r2SCAN+rVV10 predicts that an S atom (in CH3O3S; bonded to 3 O and C) of reacted MeSO3H (split into CH3O3S (on Ti) and H (on O)) on hydroxylated anatase TiO₂(001) surface (4.7 terminal OH/nm²) (adsorption density 0.78 nm⁻²) (remark: the real surface's full reconstruction is left out; other products may be lower) has a smallest bond length d(S–O) of 1.45 Å, a d_max(S–O) of 1.48 Å, a S-C bond distance of 1.76 Å and a height above the topmost non-hydrogen atom of the adsorbate-free surface of 1.2 Å.